Simulation summary

gas-phase dissociation In(iPr-fmd)2 → In(iPr-fmd) + iPr-fmd, iPr-fmd: N,N'-diisopropylformamidinato by ωB97M-V//ωB97X-D3(BJ) (remark: not checked against measurements) -> bond dissociation energy at 0 K 1.56 eV
(100)-oriented orthorhombic Hf0.5Zr0.5O2 on amorphous SiO2, O atom (bonded to 2 Zr at 2.02 to 2.11 Å and 1 Hf at 2.13 Å; 3.2 Å from the defect's centre; 1.9 Å into the orthorhombic Hf0.5Zr0.5O2 from the interface) at an O vacancy (charge -2; 0.3 Å into the orthorhombic Hf0.5Zr0.5O2 from the interface) in a stack by HSE06 ΔSCF (remark: atoms' shifts narrowly missed their lab check; one small model of the interface; the alloy is an ordered stand-in) -> core-level O 1s binding-energy shift (relative to the same atom without the defect) -0.61 eV
gas-phase abstraction Ru(dmbd)(CO)3 + OH → Ru(CH3C(CH2)C(CH2)CH2)(CO)3 + H2O, dmbd: 2,3-dimethylbutadiene by transition-state theory with Eckart tunneling on PW6B95-D3(BJ)//ωB97X-D3(BJ) (remark: not checked against measurements) -> log10 of the rate constant in cm³ molecule⁻¹ s⁻¹ (100 °C, high-pressure limit) -11.5, log10 of the rate constant in cm³ molecule⁻¹ s⁻¹ (200 °C, high-pressure limit) -11.8, log10 of the rate constant in cm³ molecule⁻¹ s⁻¹ (300 °C, high-pressure limit) -11.9, log10 of the rate constant in cm³ molecule⁻¹ s⁻¹ (400 °C, high-pressure limit) -12.0
the gas-phase dissociation InMe2(dmp) → InMe(dmp) + CH3, dmp: 3-dimethylaminopropyl by PBE0-D3(BJ)//ωB97X-D3(BJ) (remark: not checked against measurements) -> bond dissociation energy at 0 K 2.71 eV
first intermediate in the aqueous cleavage of the Si-Si bond of Si(AsH2)(SiH3)(OH)-SiH3 (a cluster model of silicon with arsenic) by OH⁻, 3 further explicit waters, etchant at 1 mol/L, associative path; at this point: adduct by B3LYP-D4/C-PCM -> Si-Si distance (bond to the leaving group) 2.347 Å
a 5-atom Ir cluster on TiN(111), with a full layer of O in the places of the next N by r²SCAN+rVV10 (remark: an idealized termination; this method missed its lab check; reactions weren't searched for, so a lower one may exist) -> energy of a form that breaks surface bonds, relative to the lowest intact form -1.11 eV
O-deficient, Fe-doped monoclinic ZrO2 (P21/c), 6.25% of cation sites holding Fe and 1.56% of O sites empty for charge neutrality, unstressed, disorder represented by a single Zr30Fe2O63 quasirandom cell by r²SCAN+rVV10 (remark: not checked against measurements) -> Hill bulk modulus 175 GPa, Hill shear modulus 87 GPa
Si₂O≡Si• centre near the interface of SiO2 on Si0.75Ge0.25(001) pseudomorphically strained to Si, 0.7 Å into the Si0.75Ge0.25 from interface 2, total charge +1, reaction: Si-H → bare Si + H in a nearby bond by r²SCAN + transition-state theory with a kT/h prefactor (remark: one path at one site in one model; the same calculation in HSE06 missed its lab check) -> log10 of the zero-point-corrected reverse rate per second (at 125 °C) 4.5, log10 of the zero-point-corrected reverse rate per second (at 400 °C) 8.2
neutral Ar atom interacting with a neutral Mn atom in vacuum, zero of energy at infinitely separated atoms, lowest electronic state obtained by scalar-relativistic PBE0 (remark: not checked against measurements) -> interaction energy (1.8 Å apart) 3.958 eV, interaction energy (2 Å apart) 2.152 eV, interaction energy (2.2 Å apart) 1.278 eV, interaction energy (2.4 Å apart) 0.802 eV, interaction energy (2.6 Å apart) 0.511 eV, interaction energy (2.8 Å apart) 0.322 eV
diamond cubic elemental silicon, substitutional chromium atom (CrSi), charge 0, spin 1, about Td symmetry, nucleus: Cr with 4 Si at 2.44 to 2.45 Å, part of the defect and with the most spin by PBEsol on HSE06 geometries (remark: may be spin-contaminated) -> net spin on the atom (in its Voronoi cell) 2.683 electrons
nickel monoaluminide [#221], under uniaxial compression along [111], all other stress components relaxed by RPBE (remark: past the first instability in r2SCAN) -> true compressive stress (at 24% compressive strain) 207.2 GPa, true compressive stress (at 26% compressive strain) 245.3 GPa, true compressive stress (at 28% compressive strain) 289.3 GPa, true compressive stress (at 30% compressive strain) 341.5 GPa
aqueous complexation reaction [Hf(OH)6]²⁻ + C4H6O6 = [Hf(C4H3O6)(OH)3(H2O)]²⁻ + 2 H2O, ligand, in any protonation state: L-tartrate by ωB97M-V/SMD//B3LYP-D4 with 12 explicit outer waters (remark: not checked against measurements, and ωB97M-V/SMD's mean absolute error on binding constants is 1.8 log units; a structure keeps a stray imaginary mode) -> log10 of the equilibrium constant at 25 °C 16.6, standard Gibbs energy of reaction at 25 °C -94.9 kJ/mol
GaN(0001) with NH3 on one quarter of the topmost Ga atoms and NH2 on all the others, band of the umbrella of NH3 bonded to Ga (3 modes per cell), A_cell = 1.0 nm² by r²SCAN+rVV10 (remark: not checked against measurements; the slab has an unscreened polarization field) -> infrared intensity (per cell, field normal to the surface) 110 km/mol
loss of one H atom from adsorbed BH2N(CH3)2 to the W(110) surface, leaving BHN(CH3)2* and H* by optB88-vdW//rev-vdW-DF2 (remark: the same calculation in rev-vdW-DF2 missed its lab check) -> activation barrier from the adsorbed reactant 0.45 eV, energy of the transition state relative to the gas-phase reactant -2.13 eV
solid molybdenum formation via MoCl4(g) + 2/3 B2H6(g) → Mo(s) + 4/3 BCl3(g) + 2 H2(g) by ωB97M-V with measured sublimation enthalpies (remark: this method missed its lab check) -> reaction enthalpy at 298 K -2.48 eV
an adatom of Y on free-standing monolayer InSe by hybrid DFT (HSE06) (remark: a further charge may be stable; a charge is only barely stable) -> most stable charge with Fermi level in mid gap 1 e, highest stable charge 2 e, lowest stable charge -1 e
one molecule of O2 on freestanding holey graphene with one carbon hexagon removed and the 6 C atoms bordering the hole exchanged for N by RPBE-D3(0) on r²SCAN+rVV10 geometries (remark: r2SCAN+rVV10 missed its lab check on the few such cases measured) -> adsorption energy (in its physisorption well, negative if bound) -0.116 eV
a-In-Ga-O (cation ratio In:Ga = 3:1), O atom (bonded to 4 In; 2.66 Å from the defect) at an O vacancy (charge +2; the missing O was bonded to 3 In; nearest metals In at 2.2 Å, In at 2.3 Å, In at 2.3 Å, In at 3.6 Å and In at 3.6 Å) by DFT (r2SCAN) (remark: not checked against measurements; a learned potential made the glass; without the cell's charged background, about 0.2 eV higher per unit of positive charge; with the core hole its sign may differ) -> initial-state O 1s binding-energy shift (relative to its element's mean in the defect-free film) 0.95 eV, initial-state O 1s binding-energy shift (relative to the same atom without the defect) 0.73 eV
amorphous InGaZnO4 quenched at 3 K/ps, Ga atom (with a share of the trapped electrons; neighbours O at 1.86, 1.90 and 1.97 Å; nearest metal In at 2.72 Å; 3.58 Å from the defect) at interstitial H (charge -1; as a hydroxyl; nearest metals Ga at 2.6 Å, Ga at 2.6 Å, Zn at 3.1 Å, Zn at 3.1 Å and Zn at 3.2 Å) by DFT (r2SCAN) (remark: such values missed their lab check; a learned potential made the glass; metals trap two of the electrons, and in HSE06 such forms are almost never as stable as charge +1; includes a lasting rearrangement of the glass) -> quadrupole coupling C_Q of ⁷¹Ga -16.9 MHz, field-gradient asymmetry η 0.46
organosilicate glass (SiCOH) with CH3/Si = 1 (Si22C22O33H66 model), reaction Si-O + HCl → Si-Cl + H-O of one molecule with one Si-O bond, site selected as typical, Si–O distance 1.63 Å, first shell of 3 O and 1 C for the attacked Si and 2 Si for the leaving O, Si–O–Si = 133° by r²SCAN+rVV10 (remark: this method missed its lab check on reaction energies; the glass is a bond-switching model) -> reaction energy (from the free gas and the empty glass, negative if favourable) 0.31 eV
SiH(CH3)3 adsorbed on Cu(111) by rev-vdW-DF2 (remark: this method missed its lab check) -> adsorption energy (negative if bound) -0.54 eV, formation energy (against CH4(g), SiH4(g) and H2(g)) 0.14 eV
the aqueous cleavage of the Si-N bond of Si(OSiH3)(NH2)2-NHSiH3 (a cluster model of silicon oxynitride) by water, 3 further explicit waters, in pure water, associative path by LC-ωPBE-D3(BJ)/SMD//B3LYP-D4 (remark: this method missed its lab check) -> Gibbs energy of the reactant complex relative to the separated reactants (25 °C) 15.2 kJ/mol, Gibbs energy of the first transition state relative to the separated reactants (Si-O forms, 25 °C) 79.4 kJ/mol, Gibbs energy of the first intermediate relative to the separated reactants (adduct, 25 °C) -14.0 kJ/mol, Gibbs energy of the second intermediate relative to the separated reactants (adduct, 25 °C) 31.3 kJ/mol, Gibbs energy of the third intermediate relative to the separated reactants (adduct, 25 °C) 4.3 kJ/mol, Gibbs energy of the fourth transition state relative to the separated reactants (Si-N breaks, 25 °C) 12.6 kJ/mol
5-layer stack of MoS2 in AbA BcB CaC BcB CaC stacking, registry given bottom first, anions in caps by HSE06 on r²SCAN+rVV10 geometries (remark: not checked against measurements) -> theoretical band gap 1.47 eV
vacant Ge site near the interface between a pseudomorphic Si0.5Ge0.5 layer and its Si(001) substrate, 2.1 Å into the Si0.5Ge0.5 from interface 1, at a site bonded to 2 Ge + 2 Si, Fermi level at the VBM of Si0.5Ge0.5, against Ge by hybrid DFT (HSE06) (remark: one site in one model; not checked against measurements) -> formation energy (charge 0) 3.22 eV, formation energy (charge -1) 3.52 eV, formation energy (charge -2) 3.97 eV